Simulation summary

DFT (r2SCAN) predicts that calcite-type aluminium orthoborate (10-14) (O-terminated, with AlBO beneath, from the bulk band edges) has an electron affinity of 1.5 eV.

r2SCAN+U gives the (10-12) surface of CoAs2O6 in P-31m (ending in O over As, from the bulk band edges) an electron affinity of 4.9 eV.

hybrid DFT (HSE06) gives MnHfSb2O8 (130) in Cmmm (terminated by a half-occupied layer of Sb, with 2 O beneath, from the bulk band edges) an electron affinity of 4.4 eV.

hybrid DFT (HSE06) gives copper(II) hexafluoroantimonate (100) in P-1 (F-terminated, with F beneath, from the bulk band edges) an electron affinity of 6.7 eV.

hybrid DFT (HSE06) gives BaNi2S4 (001) in P21/m (S-terminated, with 2 S beneath, from the bulk band edges) an electron affinity of 5.0 eV.

hybrid DFT (HSE06) predicts that RbNTeO3F4 (100) in P-1 (O-terminated, with O, a half-occupied layer of N2F4 and Rb beneath, from the bulk band edges) has an electron affinity of 3.6 eV.

hybrid DFT (HSE06) gives the (10-2) surface of TlH2PO4 in P21/c (ending in half a plane of Tl2H over O, from the bulk band edges) an electron affinity of 1.1 eV.

hybrid DFT (HSE06) predicts that CaAgSb (101) in Pnma (Sb-terminated, with Ca beneath, from the bulk band edges) has an electron affinity of 2.7 eV.

hybrid DFT (HSE06) gives half-Heusler YPdSb (111) in F-43m (terminated by a half-occupied layer of Y, with Sb beneath, from the bulk band edges) an electron affinity of 1.6 eV.

DFT (r2SCAN) predicts that Ca2ScTaO6 (10-1) in P21/m (CaO2-terminated, with Ca beneath, from the bulk band edges) has an electron affinity of 1.4 eV.

DFT (r2SCAN) gives Dy3GaS6 (110) in Cmc21 (S-terminated, with Dy, S and S beneath, from the bulk band edges) (remark: 4f levels left out) an electron affinity of 3.6 eV.

DFT (r2SCAN) gives the (-113) surface of Ba4ZrN4 in P-1 (ending in BaN over Ba2ZrN2, BaN and BaN, from the bulk band edges) an electron affinity of 0.7 eV.

r2SCAN+rVV10 gives BaSrTeSe (10-11) in R3m (terminated by a half-occupied layer of Ba, with Te beneath, from the bulk band edges) an electron affinity of 2.1 eV.

DFT (r2SCAN) gives pyrite platinum diphosphide (111) (terminated by 3 P, with P beneath, from the bulk band edges) an electron affinity of 4.4 eV.

DFT (r2SCAN) gives Sr16Cu8O23 (010) in P-1 (terminated by O (out of SrO), with Cu, Sr (out of SrO), O (out of SrO), O, Sr, O, Sr (out of SrO) and Cu beneath, from the bulk band edges) an electron affinity of 3.3 eV.

hybrid DFT (HSE06) predicts that Ag2Mg2SeO6 (010) in C2/m (AgMg-terminated, with 2 O beneath, from the bulk band edges) has an electron affinity of 2.6 eV.

hybrid DFT (HSE06) predicts that ordered GaSb0.75As0.25 (110) in P-43m (Ga2SbAs-terminated, with Ga2Sb2 beneath, from the bulk band edges) has an electron affinity of 4.3 eV.

r2SCAN+rVV10 gives low-temperature germanium disulphide (111) in Fdd2 (S-terminated, with Ge and S beneath, from the bulk band edges) an electron affinity of 4.0 eV.

hybrid DFT (HSE06) predicts that dineodymium tritelluride (101) in Pnma (Te-terminated, with Te and Te beneath, from the bulk band edges) (remark: 4f levels left out) has an electron affinity of 5.2 eV.

r2SCAN+rVV10 gives Ba2Ca2BiSbS (112) in I4mm (terminated by a half-occupied layer of S, with Sb beneath, from the bulk band edges) an electron affinity of 3.4 eV.

hybrid DFT (HSE06) gives C12H24MgO2 (001) in P-1 (H-terminated, with H2C beneath, from the bulk band edges) an electron affinity of -0.2 eV.

hybrid DFT (HSE06) gives NiMnF6 (0001) in R-3 (terminated by a half-occupied layer of Ni, with 3 F beneath, from the bulk band edges) an electron affinity of 7.4 eV.

r2SCAN+rVV10 gives Cs2GeSe4 (110) in C2/m (Cs-terminated, with Se beneath, from the bulk band edges) an electron affinity of 2.5 eV.

DFT (r2SCAN) predicts that the (010) surface of InVO4 in Cmcm (ending in half a plane of In over 2 O, from the bulk band edges) has an electron affinity of 5.6 eV.